Computed values

tetragonal Ca2Ir4CdSi3 (No. 115) by PBEsol → formation energy -0.7 eV/atom
orthorhombic Cu2InBSe4 (No. 40) by r2SCAN → formation energy -0.3 eV/atom
cubic Ag2HfSO6 (No. 225) by r2SCAN (remark: doubtful: two programs disagree under PBEsol) → formation energy -1.4 eV/atom
trigonal Hf2O (No. 164) by mBEEF → formation energy -1.8 eV/atom
tetragonal ordered SnS0.4Se0.6 (No. 139) by PET-MAD-S 1.6 (machine-learned potential) → formation energy -0.4 eV/atom
trigonal AuCd2SnBi (No. 156) by HSE06 (remark: doubtful: it includes the strain energy of another functional's geometry) → formation energy 0.0 eV/atom
rhombohedral KMoBr6 (No. 166) by PBEsol → formation energy -0.9 eV/atom
rhombohedral In2Al3N3P2 (No. 160) by HSE06 (remark: doubtful: it includes the strain energy of another functional's geometry) → formation energy -0.4 eV/atom